- SrRh$_2$As$_2$ (space group P2$_1$/c), point defect Y$_\text{Sr}$, sublattice concentration 1/8: HSE06 (remark: doubtful: it includes the strain energy of another functional's geometry) substitution energy 0.10 eV
- IrNi$_3$Ge$_2$ (space group Pmc2$_1$): PBEsol near-Fermi-level density of states (DOS, window half-width ≈ 0.4 eV) 0.429 states/eV per atom
- Ba2Mg6Ge3 (space group P31m), neutral N interstitial, 33-atom cell: HSE06 near-Fermi-level density of states (DOS, window half-width ≈ 0.4 eV) 0.295 states/eV per atom
- (0 0 1)-oriented La$_4$Ir$_2$Rh surface (space group C2/m), 12.6 Å thin film: r2SCAN E$_{vac}$ − E$_F$ 2.72 eV
- (11$\bar{2}$0)-oriented CdGeTeO$_6$ surface (space group P312), 10.1 Å thin film: r2SCAN conduction band minimum below the vacuum level 6.17 eV
- (1 0 0)-oriented ScFeC$_2$ surface (space group P4/nmm), 6.6 Å thin film: PBEsol E$_{vac}$ − E$_F$ 3.98 eV
- Ga$_3$AlP$_4$ (space group I2$_1$2$_1$2$_1$), point defect Ge$_\text{Al}$, sublattice concentration 1/4: PBEsol substitution energy 1.81 eV
- (0 0 1)-oriented Y$_2$Pt$_2$In$_3$ surface (space group C2/m), 20.3 Å thin film: LDA near-Fermi-level density of states (DOS, window half-width ≈ 0.2 eV) 0.646 states/eV per atom
- InGa$_2$YSc$_2$N$_6$ (space group Amm2): r2SCAN average distance d$_{avg}$ from Y to the 5 nearest atoms 2.246 angstrom
- (10$\bar{1}$0)-oriented Ti$_6$ZnTe$_2$ surface (space group P$\bar{6}$2m), 18.3 Å thin film: r2SCAN+rVV10+SOC E$_{vac}$ − E$_F$ 3.73 eV
- Fe$_6$PdPt (space group P4/mmm): EAM (force field) atomic volume 12.3 A^3/atom
- LuAgSn, (10$\bar{1}$0)-oriented film, film thickness ~8 Å: PBEsol near-Fermi-level density of states (DOS, window half-width ≈ 0.2 eV) 0.672 states/eV per atom
- (1 0 0)-oriented BaMgCu surface (space group P4/nmm), 8.7 Å thin film: LDA (remark: doubtful: it includes the strain energy of another functional's geometry) E$_{surf}$ 0.76 J m-2
- (1 0 0)-oriented KCeSe$_4$ surface (space group P4/nbm), 12.5 Å thin film: EV93 total magnetic moment per atom 0.17 Bohr magnetons per atom
- VCr$_2$Co$_5$ (space group I4/mmm): PBEsol ΔE$_f$ -0.02 eV atom⁻¹
- Mg3CdCu6Si2 (space group P3m1): PBEsol ΔE$_{mix}$ vs. P63/mmc Mg$_2$Cu$_3$Si and P63/mmc Cd$_2$Cu$_3$Si -8.993 meV atom⁻¹